Relaxed structures from a DFT study of the aqueous cleavage of the Si-H bond of Si(OSiH3)2(SiH3)-H (a cluster model of silicon's native oxide) by HF with H3O⁺; 3 further explicit waters, its parts already together

They can include metastable forms and fragments. Learned potentials proposed many of the starting structures.

The reactants' complex (1 F, 20 H, 6 O and 4 Si atoms, charge +1, singlet), relaxed in B3LYP-D4 in a continuum of water:
31
pbc="F F F"
Si 1.532 -1.92 -0.084
O 0.396 -1.006 0.727
Si -1.247 -0.817 0.753
Si -2.311 -2.842 1.301
O -1.702 -0.276 -0.755
Si -2.604 -0.815 -2.058
H -1.509 0.283 1.702
F 1.907 1.635 -2.126
O 1.69 1.264 1.824
O 3.353 1.569 -0.251
O -0.448 2.11 -1.27
O -0.042 3.153 0.946
H 2.848 -1.581 0.494
H 1.49 -1.586 -1.526
H 1.224 -3.355 0.113
H -1.934 -3.197 2.693
H -1.875 -3.923 0.382
H -3.784 -2.679 1.214
H -3.777 0.072 -2.212
H -3.031 -2.206 -1.785
H -1.742 -0.752 -3.258
H 0.467 1.905 -1.644
H 2.799 1.446 0.571
H 1.246 0.409 1.643
H 2.033 1.207 2.729
H 2.573 1.585 -1.282
H 3.948 0.802 -0.294
H -0.908 1.243 -1.115
H -0.307 2.575 -0.316
H -0.849 3.186 1.485
H 0.564 2.512 1.4

The products' complex (1 F, 20 H, 6 O and 4 Si atoms, charge +1, singlet), relaxed in B3LYP-D4 in a continuum of water:
31
pbc="F F F"
Si -0.139 1.558 1.567
O 0.709 0.847 0.341
Si 1.131 0.445 -1.159
Si 2.361 2.09 -2.275
O -0.185 -0.082 -1.976
Si -0.976 0.046 -3.442
H -1.084 3.049 -1.487
F 2.072 -0.875 -0.979
O 1.896 -2.201 1.567
O -0.644 -2.407 1.906
O -1.364 -1.179 4.062
O -1.925 -1.461 -0.107
H -1.582 1.28 1.395
H 0.106 3.018 1.539
H 0.345 0.984 2.842
H 1.521 3.303 -2.424
H 2.761 1.584 -3.611
H 3.566 2.401 -1.468
H -0.398 1.184 -4.192
H -2.407 0.274 -3.157
H -0.786 -1.218 -4.187
H -1.479 -1.792 4.806
H 2.096 -1.845 0.682
H -1.663 2.603 -1.278
H 2.333 -3.067 1.601
H 0.366 -2.316 1.761
H -1.142 -2 1.106
H -0.906 -1.907 2.757
H -2.55 -0.776 0.181
H -0.705 -0.533 4.366
H -1.329 -1.008 -0.736

An intermediate (1 F, 20 H, 6 O and 4 Si atoms, charge +1, singlet), relaxed in B3LYP-D4 in a continuum of water:
31
pbc="F F F"
Si 0.086 -2.848 -0.808
O 0.244 -1.477 0.141
Si -0.741 -1.01 1.469
Si -2.93 -0.251 1.073
O -0.147 0.72 1.242
Si 0.505 1.689 2.41
H -0.106 -1.053 2.813
F -1.263 -2.672 1.653
O 2.391 1.805 -1.469
O -1.238 -0.066 -2.686
O -0.24 1.674 -1.079
O 2.524 -0.416 -0.174
H -1.315 -3.013 -1.25
H 0.961 -2.61 -1.979
H 0.554 -4.058 -0.097
H -3.015 0.415 -0.258
H -3.297 0.78 2.087
H -3.983 -1.303 1.109
H -0.426 1.842 3.557
H 1.785 1.127 2.911
H 0.756 3.017 1.799
H 2.951 -0.283 0.692
H -0.231 1.262 -0.111
H 2.758 1.76 -2.368
H 2.819 2.568 -1.043
H -1.459 0.304 -3.556
H -2.082 -0.392 -2.331
H -0.647 0.991 -1.725
H 0.72 1.795 -1.329
H 1.559 -0.774 -0.022
H 2.504 0.48 -0.668
